[RPA@r2SCAN] H2ZnF4 (space group C2/m, monoclinic) (remark: doubtful: it includes the strain energy of another functional's geometry): heat of formation = -1.9 eV/atom
[DFT (PBEsol)] Ti2W2CoPt3Si8 (space group C2/m, monoclinic), at 16 GPa: average volume per atom = 13 Å³ per atom
[r2SCAN meta-GGA] Sc2SbSe (space group Pmmn, orthorhombic): a = 4.017 Å, b lattice parameter = 6.658 Å, c = 6.996 Å, mass per unit volume = 5.159 g/cc, average nearest-neighbor distance = 2.818 Å
[MACE-MPA-0 (machine-learned potential)] LaMn2Si2N (space group Cmmm, orthorhombic), -0.5% uniaxial strain along [100]: average volume per atom = 14 Å³ per atom
[r2SCAN+D3(BJ)] krypton (space group Fm-3m, cubic): Poisson's ratio from the Hill-averaged bulk and shear moduli = 0.249
[PBEsol+DMFT] V2CrSi6 (vanadium chromium silicide) (space group C222, orthorhombic): largest lasting magnetic moment of any d shell in the paramagnetic regime = 0.281 μ_B, largest instantaneous d-shell magnetic moment = 1.884 μ_B, effective mass enhancement = 1.237
[DFT (PBEsol)] CdZrN2 (cadmium zirconium nitride) (space group P3m1, trigonal): Debye temperature from elastic constants = 403.0 K
[HSE06 hybrid DFT] RbMg4Sb3 (space group P4/mmm): a = 4.713 Å, c = 11.31 Å, mass per unit volume = 3.621 g/cc, average nearest-neighbor distance = 2.991 Å
[WC] K2LiCrH6 (potassium lithium chromium hydride) (space group P-3m1, trigonal): maximum spin magnetic moment on a single atom = 2.651 μ_B, magneto-crystalline anisotropy energy per atom (positive values indicate an easy axis) = -0.009 meV per atom, magnetocrystalline anisotropy energy per unit volume (positive values favor an easy axis) = -0.100 MJ/m³, M_orb for the most magnetic atomic species = -0.021 μ_B
[r2SCAN meta-GGA] Ba2AlSnP (barium aluminum tin phosphide) (space group P21/m, monoclinic): isotropic shear modulus μ (Hill approximation) = 18.27 GPa, aggregate Young's modulus Y (VRH) = 45.92 GPa, Poisson's ratio from the Hill-averaged bulk and shear moduli = 0.257, speed of sound (longitudinal, polycrystalline) = 3.630 km s⁻¹, transverse sound velocity vt of the polycrystalline aggregate = 2.078 km s⁻¹
[SevenNet-0 (machine-learned potential)] intermetallic PtAu2AgIn2 (space group R3m, rhombohedral), at 3 GPa: average volume per atom = 21 Å³ per atom
[HSE06+D3(BJ)] C4H8I4Sn (space group P-421c, tetragonal): theoretical band gap = 4.2 eV
[r2SCAN meta-GGA] InNiGaF6 (space group P312): heat of formation = -2.4 eV/atom
[r2SCAN+D3(BJ)] C17H10N5O8Te4 (space group P-1): bulk modulus B0 = 14 GPa
[DFT-LDA] VSnPtS6 (vanadium tin platinum sulfide) (space group P3m1, trigonal) (remark: doubtful: it includes the strain energy of another functional's geometry): heat of formation = -0.6 eV/atom
[r2SCAN meta-GGA] intermetallic Nb6Cr5Ni (space group Immm, orthorhombic), -3.6% uniaxial strain along [001]: average volume per atom = 15 Å³ per atom